Computed values

Q: What does PW91 give for the (100) surface of Cd2Al5 [I4/mmm] (4.4 Å film)?
A: The work function is 4.01 eV.